HSE gives LiCaCd<sub>2</sub>F<sub>8</sub> in Pmmm a calculated bandgap energy of 0.00 eV. r²SCAN gives AgRhSe2 in R-3m a calculated bandgap energy of 0.42 eV. HSE gives Rb4Mg3Cl10 in I4/mmm a calculated bandgap energy of 6.00 eV. r²SCAN+rVV10 gives Cu<sub>2</sub>Te<sub>3</sub> in R-3m a calculated bandgap energy of 0.00 eV. HSE gives Ce<sub>3</sub>CdAlS<sub>7</sub> in P6<sub>3</sub> a calculated bandgap energy of 3.23 eV. r²SCAN predicts that Mg<sub>6</sub>MnPt<sub>5</sub> in Immm has a calculated bandgap energy of 0.00 eV. HSE gives Eu<sub>2</sub>MgReO<sub>6</sub> in P2<sub>1</sub>/c a calculated bandgap energy of 0.12 eV. HSE predicts that ZrCoRuIn in F-43m has a calculated bandgap energy of 0.00 eV. HSE predicts that NdTbO<sub>2</sub>(CN<sub>2</sub>) in P3m1 (remark: 4f levels left out) has a calculated bandgap energy of 5.06 eV. r²SCAN predicts that Gd6TeO12 in R-3 has a calculated bandgap energy of 3.32 eV. HSE gives RbKMnCl4 in P21/m a calculated bandgap energy of 5.31 eV. HSE gives AlCrO4 in Cmmm a calculated bandgap energy of 0.69 eV.